First-principles data

According to LAK on r²SCAN geometries, InGaZnO4 (R3m) with Ge on 25% of the Ga sites (3.1×10²¹ cm⁻³) (crystal with Ga and Zn in separate layers, periodic array of neutral dopants, at the undoped r2SCAN lattice, no spin-orbit coupling) (remark: the same calculation in HSE06 missed its lab check) has a rigid-band blue shift of the absorption edge of the undoped host at the same electron density of 1.960 eV, a rigid-band conductivity effective mass of the pure host at the same free-electron density of 0.646 mₑ and an unscreened ħω_p (undoped host, rigid bands, same electron concentration) of 2.56 eV. At the r²SCAN+rVV10 level, a free-standing (010) film of 6 cation layers cut from monoclinic (P21/c) Hf0.5Zr0.5O2 (Hf and Zr in alternate planes, 2×1 cell, bare) (remark: not checked against measurements) shows a γ_surf (mean of both faces) of 1.7 J m-2, an energy difference E − Em (m: bulk monoclinic P21/c phase) of 466.3 meV per cation and an absolute value of the vacuum-level discontinuity across the film of 0.02 eV. At the HSE06 level, Au on Si's site in diamond cubic Si (Fd-3m) shows a maximum stable charge state, q_max of 1 e and a minimum stable charge state of -1 e. At the r²SCAN on r²SCAN+rVV10 geometries level, a Ga atom (bonded to 3 C, and to O of the surface) of intact adsorbed GaEt3 on bare α-Al2O3 (0001) substrate (coverage 0.73 × 10¹⁴ cm⁻²) (remark: at best metastable, as a reacted form is lower) shows a ground-state QTAIM charge of Ga of 1.40 e, a Q_Bader of Ga (final state, incl. core-hole charge) of 1.63 e and a Bader electrons gained by the adsorbate upon core-hole creation (overestimates the charge transfer) of 0.20. At the LDA level, tetragonal (P42/nmc) Hf0.25Zr0.75O2 (stress-free, one quasi-random Zr24Hf8O64 cell) shows a shortest cell edge in the pseudocubic setting of 5.024 Å, a middle pseudocubic lattice parameter of 5.024 Å and a length of the longest pseudocubic cell edge of 5.109 Å. According to PBE0-D3(BJ)//ωB97X-D3(BJ), the gas-phase dissociation WO2(NEtMe)2 → WO(NEtMe)2 + O (remark: not checked against measurements) has a bond dissociation energy (BDE) at 0 K of 7.15 eV. At the r2SCAN level, a free-standing 3.03 nm thick (110) film of Cu (Fm-3m) (24 atomic layers, 300 K, current along [001]) (remark: not checked against measurements) shows a ballistic Landauer conductance per width of 36.0 G₀/nm, a ballistic conductance per unit area of 0.919 ×10¹⁵ S/m², a ballistic conductance per unit area relative to bulk of 0.830 and a ratio of electrical conductivity to that of the bulk for a common constant relaxation time of 0.753. According to LAK + Boltzmann transport with a constant mean free path, orthorhombic LiCa2Ge3 (lithium calcium germanide) (Pnnm, no. 58) (r²SCAN meta-GGA geometry, axes labelled b, a, c from longest to shortest) (remark: not checked against measurements) has an orbital contribution to the transverse MR ratio (3-axis avg., B·λ = 100 T·nm) of 1.1 %, an orbital contribution to the transverse MR ratio (3-axis avg., B·λ = 1000 T·nm) of 56 %, a longitudinal orbital MR (three-axis average, field × mean free path = 100 T nm) of 0.54 % and a longitudinal orbital MR (three-axis average, field × mean free path = 1000 T nm) of 16 %. According to r2SCAN, an In atom (bonded to 5 O; 3.22 Å from the defect) at an O vacancy (charge 0; the missing O was bonded to 1 In, 2 Ga and 1 Zn; nearest metals Ga at 1.5 Å, In at 1.9 Å, Zn at 2.0 Å, Ga at 2.4 Å and In at 3.2 Å) in amorphous phase of In-Ga-Zn-O with 2:1:3 cation stoichiometry (remark: not checked against measurements; a learned potential made the glass; with the core hole its sign may differ) has an In 1s BE shift (initial state only) vs. mean In BE of the defect-free film of 0.10 eV and an initial-state In 1s core-level binding energy shift relative to the same atom in the defect-free structure of -0.05 eV. According to r2SCAN, the 11 O atoms (those within 4 Å of the defect) at an O vacancy (charge 0; the missing O was bonded to 1 In and 3 Zn; nearest metals In at 1.4 Å, Zn at 1.7 Å, Zn at 2.1 Å, Zn at 2.4 Å and Ga at 3.7 Å) in amorphous InGaZnO4 (cooled at 270 K/ps) (remark: not checked against measurements; a learned potential made the glass) has an initial-state contribution to the mean oxygen 1s binding-energy shift from the same atoms in the absence of the defect of 0.28 eV. At the PBE0-D3(BJ)//ωB97X-D3(BJ) level, the gas-phase dissociative ionization e⁻ + FeCp(CO) → Fe(CO) + Cp⁺ + 2 e⁻ (remark: not checked against measurements; a ground state's spin is unsure) shows a minimum energy thermochemically required for the reaction at 0 K of 12.18 eV. At the r²SCAN-D4/SMD//B3LYP-D4 level, W-O bond breaking by HF2⁻(aq) in WO3 modeled as a WO2(OH)-OWO2OH cluster (plus 3 explicit H2O, etchant conc. 1 M, route beginning with attachment of the incoming group to the metal) (remark: this method missed its lab check; includes the metal's uptake of water; the metal may hold too few waters; forms with a further bridge, which can be much lower, were left out) shows a Gibbs free energy of association of the separated reactants into the reactant complex at 25 °C of -54.3 kJ/mol, a free-energy difference at 25 °C (first intermediate, with the bond intact and a non-water entering group attached to the metal, minus separated reactants) of -59.5 kJ/mol, a relative Gibbs energy of TS2 (W-F formation and H transfer, 25 °C, separated reactants = 0) of -47.0 kJ/mol, a Gibbs free energy change at 25 °C from the separated reactants to the second intermediate, with the bond intact and a new non-water ligand on the metal center of -92.7 kJ/mol and a Gibbs free energy of the product complex relative to the separated reactants at 25 °C of -59.3 kJ/mol. At the scalar-relativistic r²SCAN level, an isolated Cd⁰–Tl⁰ atom pair (different orbitals for different spins, lowest state found) shows a ⟨S^2⟩ at 0.4 Å separation of 0.76, a ⟨S^2⟩ at 0.45 Å separation of 0.75, a ⟨S^2⟩ at 0.5 Å separation of 0.76, a ⟨S^2⟩ at 0.6 Å separation of 3.76, a ⟨S^2⟩ at 0.7 Å separation of 0.76 and a ⟨S^2⟩ at 0.8 Å separation of 0.75. At the HSE06 level, a hydrogen–hydrogen defect pair (H_i–H_i) in orthorhombic Si2N2O (Cmc21, no. 36) (energetically preferred configuration in each charge state) (remark: not checked against measurements) shows an Ω_rel at q = 0 of 5.2 Å^3, a slope of the defect formation energy versus biaxial strain in the (001) plane (tensile positive) for charge state 0 of -81 meV/% and a ∂E_form/∂ε for [100] uniaxial loading with free lateral relaxation, tensile strain positive, charge 0 of -9 meV/%. According to rev-vdW-DF2 on r²SCAN+rVV10 geometries, lone niobium atom on a free-standing one-layer 1H-MoSe2 membrane with one vacant Se column (two Se atoms missing) (remark: not checked against measurements; leaving the opening costs more) has a ΔE‡ for passage through the sheet, relative to the landing site of 2.22 eV. At the rev-vdW-DF2 level, the reaction RhO(cod)* → Rh(cod)* + O* on Rh(211) (cod: 1,5-cyclooctadiene) (remark: this method puts whole depositions too far uphill) shows an energy of reaction with all species adsorbed separately of -0.41 eV.